Calculated properties

CuPt [R$\bar{3}$m]; r²SCAN; DOS near E$_F$ (about ±0.2 eV) 0.463 states/eV per atom; mean Fermi velocity ⟨v$_F$⟩ 7.142 10⁵ m/s